Simulation summary

GeS2 in P4_2/nmc, tetragonal
functional: r2SCAN+D4
highest directional κL at 300 K (r2SCAN+vdW): 38.9 W/m-K

Pr4SiSe3 in I4/mmm, tetragonal
functional: r2SCAN+rVV10
color coordinate difference a* − b*: 1.4

aluminum vanadium oxide (AlVO4) in Cmcm, orthorhombic
functional: hybrid DFT (HSE06)
calculated smallest valence-to-conduction band separation at the same k-point: 4.75 eV

Zn5Se4S in Imm2, (010) surface
functional: r2SCAN+rVV10
surface energy σ: 0.56 J m-2

CdAl4As4S in P1, triclinic
functional: DD-RSH-CAM with spin-orbit coupling
calculated band gap: 2.57 eV

Pd2Te in Pnma
functional: DFT (r2SCAN)
formation energy per atom: -0.31 eV atom⁻¹

Zn5Te4S in R3m, rhombohedral
functional: DFT (r2SCAN)
mass per unit volume: 5.40 g/cm³
E_compound − E_competing phases: 48 meV per atom
cohesive energy (E_coh): 2.53 eV atom⁻¹

normal spinel MgAl2O4
functional: r2SCAN, of the electrons alone, at long wavelengths
Δn: 0.000
n: 1.703
observed: refractive index 1.72 (cubic spinel, ceramic)